Si(100)-(2×1), with one H on each dimer atom, etch step (*Si)2(*SiH)Si(OCH3) + HCl(g) → (*Si)2SiCl(OCH3) + *SiH2 (HCl breaking the Si-Si dimer bond), 1.18 nm² cell
functional: r2SCAN+rVV10
length of the newly formed Si–Cl bond in the product: 2.08 Å
length of the newly formed Si–H bond in the product: 1.48 Å

fluorinated (-111) surface of monoclinic HfO₂ with 18.3 F atoms per nm², C atom (bonded to 3 H and N; one of 8 alike) of intact adsorbed Zr(NMe2)4, adsorbed at a surface density of 0.76 × 10¹⁴ per cm²
functional: r2SCAN on r2SCAN+rVV10 geometries
remark: the surface is metastable, as it has a lower form; a bond of the surface opens
initial-state Bader charge of C (no core hole): 0.37 e
Bader charge of C with the core hole (hole charge included): -0.76 e
adsorbate's uptake of Bader electrons in response to core ionisation (overstates the charge transfer): 0.15
initial-state C 1s CLS range over like atoms (max − min): 0.60 eV